DFT results

Hf2TiCrN4 (Pmm2), under biaxial strain of -1.6% in the (100) plane by GGA-PBEsol -> cell parameter a 3.117 Å, b-axis length 4.324 Å, c 5.980 Å, mass density 10.57 g/cm^3, mean nearest-neighbor separation 2.117 Å, shortest N nearest-neighbour distance 2.063 Å
Cs3SbO4 (Imm2) by GGA-PBEsol (remark: doubtful) -> orientationally averaged effective hole mass (harmonic average) 3.554 m₀
La3B2C2N2 (C2/m), under biaxial strain of -0.5% in the (100) plane by rMS-RPBEl -> computed bandgap 0.00 eV
Hf2ZrGe2 (P4/mbm), cell parameters taken from Hf2VGe2 by r²SCAN -> mean density of states in a window of roughly ±0.2 eV centred on E_F 0.670 states/eV per atom, polycrystalline shear modulus in the Voigt-Reuss-Hill approximation 117.1 GPa, E_VRH 295.1 GPa, stiffness matrix element C11 405.1 GPa, stiffness matrix element C12 142.0 GPa, stiffness matrix element C13 129.0 GPa
LaCoGe3 (I4mm) by r²SCAN -> heat of formation -0.59 eV per atom
Al2B3P4As (R3m) by SevenNet-l3i5 (machine-learned potential) -> bulk modulus 105 GPa
Ga2AlBN4 (P-6m2) by HSE -> computed bandgap 2.31 eV
MgPb2Zn3Te6 (Pmm2) by SCAN+rVV10 (remark: doubtful: it includes the strain energy of another functional's geometry) -> heat of formation -0.36 eV per atom
C6H4Br2O2S (Pc), under biaxial strain of -1% in the (001) plane by r²SCAN+D3(BJ) -> conduction-band effective mass 1.01 m₀
Sc5Cu4Al (P4/mmm) by GGA-PBEsol -> stiffness matrix element C33 127.9 GPa, stiffness matrix element C44 61.02 GPa, Poisson's ratio (Voigt–Reuss–Hill average) 0.297, longitudinal wave velocity of the polycrystalline aggregate 5.558 km s⁻¹, aggregate shear-wave velocity V_S 2.986 km s⁻¹, θ_D from elastic constants 385.8 K
Cu2ZnSnSeTe3 (Ama2) by PET-OMat-S (machine-learned potential) -> heat of formation -0.26 eV per atom
NaSrLaBr6 (P3) by r²SCAN -> volume per atom 29.4 Å^3/atom